Calculated properties

Formula, Symmetry, Case, Theory, Remark, Result
L10 MnPt, -, +2% (100) biaxial strain, PBEsol+DMFT, -, largest lasting moment of a d shell in the paramagnet 3.821 μB; largest instantaneous moment of a d shell 3.942 μB
AuO₂Rh, R3̄m, strained +3.6% in shear between [11̄00] and [0001], PBEsol+DMFT, -, largest lasting moment of a d shell in the paramagnet 0.016 μB; largest instantaneous moment of a d shell 1.009 μB
Ca₂ReRh₃, R3̄m, -, PBEsol+DMFT, -, largest lasting moment of a d shell in the paramagnet 0.020 μB; largest instantaneous moment of a d shell 1.158 μB; mass enhancement of the quasiparticles 1.062
CoNi₄Pd₂Pt, P4/mmm, -, PBEsol+DMFT, -, largest lasting moment of a d shell in the paramagnet 1.744 μB; largest instantaneous moment of a d shell 1.935 μB
Ti2PSn, P63/mmc, -, PBEsol+DMFT, -, largest lasting moment of a d shell in the paramagnet 0.170 μB; largest instantaneous moment of a d shell 1.643 μB; mass enhancement of the quasiparticles 1.175
Ti2FeRuCo2Al2, P-4m2, -, PBEsol+DMFT, -, largest lasting moment of a d shell in the paramagnet 0.072 μB; largest instantaneous moment of a d shell 1.618 μB
Fe₂GaLa, P6₃/mmc, -, PBEsol+DMFT, -, largest lasting moment of a d shell in the paramagnet 1.567 μB; largest instantaneous moment of a d shell 2.243 μB; mass enhancement of the quasiparticles 3.642
CoCu₃Mo₄Nb₄Ti₄, P4̄3m, -, PBEsol+DMFT, -, largest lasting moment of a d shell in the paramagnet 0.649 μB; largest instantaneous moment of a d shell 1.754 μB; mass enhancement of the quasiparticles 1.280
BaCaMnO₄, I4mm, +1% [001] uniaxial strain, PBEsol+DMFT, -, largest lasting moment of a d shell in the paramagnet 2.921 μB; largest instantaneous moment of a d shell 3.130 μB
BaCoFeO₈P₂, R3, -, PBEsol+DMFT, -, largest lasting moment of a d shell in the paramagnet 3.828 μB; largest instantaneous moment of a d shell 3.850 μB
IrTi, P4/mmm, -, PBEsol+DMFT, -, largest lasting moment of a d shell in the paramagnet 0.129 μB; largest instantaneous moment of a d shell 1.573 μB; mass enhancement of the quasiparticles 1.126
CoGa₅Sc, P4/mmm, -, PBEsol+DMFT, -, largest lasting moment of a d shell in the paramagnet 0.082 μB; largest instantaneous moment of a d shell 1.346 μB; mass enhancement of the quasiparticles 1.102
AlCo₂Si₂, P3̄m1, -, PBEsol+DMFT, -, largest lasting moment of a d shell in the paramagnet 0.057 μB; largest instantaneous moment of a d shell 1.284 μB; mass enhancement of the quasiparticles 1.182
Hf₃N₄Nb, Pmmm, -, PBEsol+DMFT, -, largest lasting moment of a d shell in the paramagnet 0.115 μB; largest instantaneous moment of a d shell 1.611 μB; mass enhancement of the quasiparticles 1.060
AsCaFePRh, Imm2, strained +2.25% in shear between [010] and [001], PBEsol+DMFT, -, largest lasting moment of a d shell in the paramagnet 0.342 μB; largest instantaneous moment of a d shell 1.771 μB; mass enhancement of the quasiparticles 1.284
TaTi2Se6, C2/m, -3.6% biaxial strain in the (001) plane, PBEsol+DMFT, -, largest lasting moment of a d shell in the paramagnet 0.108 μB; largest instantaneous moment of a d shell 1.504 μB; mass enhancement of the quasiparticles 1.089
K₂MnF₅ (potassium pentafluoromanganate(III)), P4/mmm, -, PBEsol+DMFT, not the ground state, largest lasting moment of a d shell in the paramagnet 3.911 μB; largest instantaneous moment of a d shell 3.962 μB
CoTi₈Zn₃, P4/mmm, strained +4.5% in shear between [110] and [001], PBEsol+DMFT, -, largest lasting moment of a d shell in the paramagnet 0.306 μB; largest instantaneous moment of a d shell 1.698 μB; mass enhancement of the quasiparticles 1.236
1T-VSe2, P-3m1, at 0.5 GPa, PBEsol+DMFT, -, largest lasting moment of a d shell in the paramagnet 0.610 μB; largest instantaneous moment of a d shell 1.926 μB; mass enhancement of the quasiparticles 1.592
CO₂V₆, P3̄1m, -, PBEsol+DMFT, -, largest lasting moment of a d shell in the paramagnet 0.237 μB; largest instantaneous moment of a d shell 1.856 μB; mass enhancement of the quasiparticles 1.372
CCr₂N₃Ti₂, Cmm2, +0.5% [001] uniaxial strain, PBEsol+DMFT, -, largest lasting moment of a d shell in the paramagnet 2.490 μB; largest instantaneous moment of a d shell 2.865 μB
AgAl₆Co, R3m, -, PBEsol+DMFT, -, largest lasting moment of a d shell in the paramagnet 0.538 μB; largest instantaneous moment of a d shell 1.515 μB; mass enhancement of the quasiparticles 1.458
L12 Rh₃V, -, +1.6% (111) biaxial strain, PBEsol+DMFT, -, largest lasting moment of a d shell in the paramagnet 0.140 μB; largest instantaneous moment of a d shell 1.873 μB; mass enhancement of the quasiparticles 1.213
FeGa6Ge2, P-62m, -, PBEsol+DMFT, -, largest lasting moment of a d shell in the paramagnet 0.368 μB; largest instantaneous moment of a d shell 1.721 μB; mass enhancement of the quasiparticles 1.238